First-principles data

* BaZr₄(AsO₄)₆ (space group R3̄): r2SCAN meta-GGA bulk modulus B 48 GPa
* SmTl₃ (space group Pm3̄m): r2SCAN meta-GGA ħω_p (intraband, unscreened) 6.17 eV, lowest bulk plasmon energy 11.02 eV, quasi-static Q_LSPR (−ε_1/ε_2) at 633 nm 0.85, total solar absorptance of an opaque surface 26 %, daylight transmittance of a 10 nm film 23 %, avg. Im ε_inter for λ from 800 to 2500 nm 47
* Sr2ZnAl3 (space group Cm): r2SCAN meta-GGA (remark: metallic, and in good metals electrons carry most of the heat) electronic contribution to the thermal conductivity (WF law, PBEsol, 300 K) 21 W m⁻¹ K⁻¹, ratio of bulk modulus to shear modulus 1.31, speed of longitudinal sound waves 5.03 km s⁻¹, transverse sound velocity 3.09 km s⁻¹, mean sound speed 3.41 km s⁻¹, T_Debye 349 K, κ_L,min 0.74 W m⁻¹ K⁻¹
* Ti₂MoMn₃ (space group P4/mmm): r2SCAN meta-GGA magnetic moment per atom 0.1 μ_B/atom
* RbKPb₂Bi₂ (space group Imm2): r2SCAN+rVV10 Im ε_inter at ħω = 3 eV 3.3, Im ε_inter at ħω = 5 eV 6.9
* PtBe12 (space group I4/mmm): r2SCAN meta-GGA Pt 5d PDOS per atom integrated over occupied states 8.7, occupied Pt 5d band center relative to the Fermi level -5.08 eV
* Pd2Ge (space group I4/mmm): HSE06 hybrid DFT calculated VBM–CBM gap 0.0 eV
* Sc₂O₂Te (space group I4/mmm): r2SCAN meta-GGA modulus of elasticity in shear 45.3 GPa, modulus of elasticity in tension 118 GPa, Poisson ratio (ν) 0.30, crystal density 5.11 g cm⁻³, bulk modulus 95.8 GPa, universal anisotropy index A^U 2.9